First-principles data

When the reaction N-H* + WF6 → N-WF5* + HF at a full inhibitor layer of acetylacetone (enol) (bound by Hacac + NH2* → C5H7O2* + NH3; 3.4 per nm²), less one molecule per cell, on amorphous Si3N4, surface groups: 4.3 NH2/nm² + 4.3 NH/nm² (in-plane cell area 1.16 nm², pressure of the gas 10 Pa) is calculated with transition-state theory on optB88-vdW//r2SCAN+rVV10 (remark: not checked against measurements; from a constrained structure, not a true saddle; its edge-sharing tetrahedra may be unusually reactive; one patch of a glass that a learned potential made; the slab has a lower form; with estimated vibrations), the Arrhenius activation energy of the reaction from the adsorbed state (400 °C) is 1.53 eV, the log10 of the rate constant of the reaction from the adsorbed state in s⁻¹ (400 °C) is 1.2, the log10 of the reverse rate constant in s⁻¹ (400 °C) is 12.9 and the log10 of the reaction probability per collision (400 °C) is -10.9.
We ran transition-state theory on optB88-vdW//r2SCAN+rVV10 on the reaction NiCp2 → C10H9Ni* + H* (by C-H scission; NiCp2 = bis(cyclopentadienyl)nickel) on Ru (0001), bare (in-plane cell area 1.01 nm², pressure of the gas 10 Pa) (remark: r2SCAN+rVV10 missed its lab check on sticking probabilities; crowded by its periodic images; the adsorbed molecule has a nearly broken bond) and found that its Arrhenius activation energy of the reaction from the adsorbed state (250 °C) is 0.20 eV and its log10 of the rate constant of the reaction from the adsorbed state in s⁻¹ (250 °C) is 10.3.
When the reaction O-H* + Hf(NMe2)4 → O-Hf(NMe2)3* + HNMe2 (Hf(NMe2)4 = tetrakis(dimethylamido)hafnium) at a full inhibitor layer of butylphosphonic acid (bound by BuPO3H2 + OH* → PC4H10O3* + H2O; 3.3 per nm²), less one molecule per cell, on amorphous HfO2 with 6.7 OH/nm² (in-plane cell area 1.19 nm², pressure of the gas 10 Pa) is calculated with transition-state theory on rev-vdW-DF2//r2SCAN+rVV10 (remark: not checked against measurements; one patch of a glass that a learned potential made; with estimated vibrations), the Arrhenius activation energy of the reaction from the adsorbed state (250 °C) is 0.22 eV, the log10 of the rate constant of the reaction from the adsorbed state in s⁻¹ (250 °C) is 6.5 and the log10 of the reaction probability per collision (250 °C) is -4.3.
When the reaction HfI4 → HfI3* + I* at a full inhibitor layer of pyridine (bound by pyridine → C5H4N* + ½ H2; 4.7 per nm²) on W (110), bare (in-plane cell area 1.48 nm², pressure of the gas 10 Pa) is calculated with transition-state theory on r2SCAN+rVV10 (remark: not checked against measurements; from a constrained structure, not a true saddle; the inhibitors move aside, over an unknown barrier; with estimated vibrations), the Arrhenius activation energy of the reaction from the adsorbed state (250 °C) is 0.54 eV, the log10 of the prefactor of the reaction from the adsorbed state in s⁻¹ (250 °C) is 12.1, the log10 of the rate constant of the reaction from the adsorbed state in s⁻¹ (250 °C) is 6.9, the log10 of the reverse rate constant in s⁻¹ (250 °C) is 12.2 and the log10 of the forward rate per site in s⁻¹, ignoring the reverse reaction (250 °C) is -3.3.
When the reaction OH* + EtOH → OEt* + H2O (EtOH = ethanol) on TiN(111), with a full layer of O in the places of the next N, and H on one O in three (0.93 nm² cell, gas at 10 Pa) is calculated with transition-state theory on rev-vdW-DF2//r2SCAN+rVV10 (remark: this method missed its lab check on sticking probabilities), the Arrhenius activation energy of the reaction from the adsorbed state (250 °C) is 2.29 eV, the log10 of the rate constant of the reaction from the adsorbed state in s⁻¹ (250 °C) is -9.8, the log10 of the reverse rate constant in s⁻¹ (250 °C) is -11.3 and the log10 of the reaction probability per collision (250 °C) is -20.3.
We ran transition-state theory on optB88-vdW//r2SCAN+rVV10 on the reaction C3H9Si* + NH3 → C3H11NSi + H* at a full inhibitor layer of (dimethylamino)trimethylsilane (bound by SiMe3(NMe2) + H* → SiC3H9* + C2H7N; 2.8 per nm²) on amorphous SiO2 with 4.1 OH per nm² (1.45 nm² cell, gas at 10 Pa) (remark: r2SCAN+rVV10 missed its lab check on layers' densities and losses; one patch of a glass that a learned potential made; the slab has a lower form) and found that its Arrhenius activation energy of the reaction from the adsorbed state (250 °C) is 1.28 eV, its log10 of the rate constant of the reaction from the adsorbed state in s⁻¹ (250 °C) is -1.8, its log10 of the reverse rate constant in s⁻¹ (250 °C) is 4.4, its Arrhenius activation energy of desorption of the gaseous product (250 °C) is 0.96 eV, its log10 of the rate constant of desorption of the gaseous product in s⁻¹ (250 °C) is 9.0 and its log10 of the reaction probability per collision (250 °C) is -14.1.
We ran transition-state theory on rev-vdW-DF2//r2SCAN+rVV10 on the reaction MoO2Cl2 → MoO2Cl* + Cl* at a full inhibitor layer of pyridine (bound by pyridine → C5H4N* + ½ H2; 4.7 per nm²), less one molecule per cell, on Cu (111), bare (in-plane cell area 1.48 nm², pressure of the gas 10 Pa) (remark: not checked against measurements; the inhibitors move aside, over an unknown barrier; with estimated vibrations) and found that its Arrhenius activation energy of the reaction from the adsorbed state (400 °C) is 0.43 eV, its log10 of the rate constant of the reaction from the adsorbed state in s⁻¹ (400 °C) is 10.0, its log10 of the reverse rate constant in s⁻¹ (400 °C) is 7.9 and its log10 of the forward rate per site in s⁻¹, ignoring the reverse reaction (400 °C) is 4.0.
When the reaction [C2H5O]* + Ru(tmm)(CO)3 → [C2H5O]Ru(tmm)(CO)2* + CO (Ru(tmm)(CO)3 = tricarbonyl(trimethylenemethane)ruthenium) at a full inhibitor layer of ethanol (bound by EtOH + OH* → C2H5O* + H2O; 4.7 per nm²) on amorphous Ta2O5 with 4.7 OH/nm² (in-plane cell area 1.27 nm², pressure of the gas 10 Pa) is calculated with transition-state theory on r2SCAN+rVV10 (remark: not checked against measurements; from a constrained structure, not a true saddle; one patch of a glass that a learned potential made; the slab has a lower form; the true top may be higher; with estimated vibrations), the Arrhenius activation energy of the reaction from the adsorbed state (250 °C) is 2.07 eV, the log10 of the prefactor of the reaction from the adsorbed state in s⁻¹ (250 °C) is 12.8, the log10 of the rate constant of the reaction from the adsorbed state in s⁻¹ (250 °C) is -7.2 and the log10 of the reaction probability per collision (250 °C) is -20.8.
When the reaction OH* + AcOH → OAc* + H2O (AcOH = acetic acid) on amorphous TiO2 with 4.1 OH/nm² (in-plane cell area 1.46 nm², pressure of the gas 10 Pa) is calculated with transition-state theory on rev-vdW-DF2//r2SCAN+rVV10 (remark: this method missed its lab check on sticking probabilities; one patch of a glass that a learned potential made), the Arrhenius activation energy of the reaction from the adsorbed state (250 °C) is 0.16 eV, the log10 of the rate constant of the reaction from the adsorbed state in s⁻¹ (250 °C) is 11.2, the log10 of the reverse rate constant in s⁻¹ (250 °C) is 12.9 and the log10 of the reaction probability per collision (250 °C) is 0.0.
We ran transition-state theory on rev-vdW-DF2//r2SCAN+rVV10 on the reaction MoO2Cl2 → MoO2Cl2* (between the inhibitors) at a full inhibitor layer of trimethoxy(propyl)silane (bound by Si(nPr)(OMe)3 → SiC5H13O2* + CH2O* + ½ H2; 2.0 per nm²) on bare Mo(110) (1.54 nm² cell, gas at 10 Pa) (remark: not checked against measurements; from a constrained structure, not a true saddle; the adsorbed precursor is ionized, so this holds only at about one per cell; the top may be a constrained point on the way into the layer; with estimated vibrations) and found that its Arrhenius activation energy of the reaction from the adsorbed state (400 °C) is 0.22 eV and its log10 of the rate constant of the reaction from the adsorbed state in s⁻¹ (400 °C) is 10.2.
When the reaction O-H* + MoCl5 → O-MoCl4* + HCl at a full inhibitor layer of (dimethylamino)trimethylsilane (bound by SiMe3(NMe2) + H* → SiC3H9* + C2H7N; 2.8 per nm²) on Cu2O(100) with 5.6 bridging OH per nm² (a model of copper's native oxide) (1.43 nm² cell, gas at 10 Pa) is calculated with transition-state theory on HSE06-D3(BJ)//r2SCAN+rVV10 (remark: not checked against measurements; an unconfirmed saddle; its electronic state is in doubt; the adsorbed precursor is ionized, so this holds only at about one per cell; with estimated vibrations), the Arrhenius activation energy of the reaction from the adsorbed state (400 °C) is 2.10 eV and the log10 of the rate constant of the reaction from the adsorbed state in s⁻¹ (400 °C) is -3.0.
We ran transition-state theory on rev-vdW-DF2//r2SCAN+rVV10 on the reaction [C6H5S]* + MoO2Cl2 → Cl* + [C6H5S]MoO2Cl at a full inhibitor layer of benzenethiol (bound by PhSH + OH* → C6H5S* + H2O; 2.7 per nm²) on amorphous Al2O3 with 7.2 OH/nm² (in-plane cell area 1.11 nm², pressure of the gas 10 Pa) (remark: not checked against measurements; from a constrained structure, not a true saddle; one patch of a glass that a learned potential made; the slab has a lower form; with estimated vibrations) and found that its Arrhenius activation energy of the reaction from the adsorbed state (400 °C) is 0.29 eV, its log10 of the rate constant of the reaction from the adsorbed state in s⁻¹ (400 °C) is 11.0, its log10 of the reverse rate constant in s⁻¹ (400 °C) is 9.2 and its log10 of the reaction probability per collision (400 °C) is -0.2.